r2SCAN+rVV10 predicts that MgCoSb2 (Pnma) has a magnetic moment of 0.10 μB/atom. r2SCAN+U gives ZnNi2ZrO5 (Cmcm) a magnetic moment of 0.00 μB/atom. r2SCAN predicts that PtTi (P2<sub>1</sub>/m, #11) (remark: the magnetic order is undecided) has a magnetic moment of 0.00 μB/atom. r2SCAN gives TiAlLaSrO<sub>6</sub> (R3, #146) a magnetic moment of 0.00 μB/atom.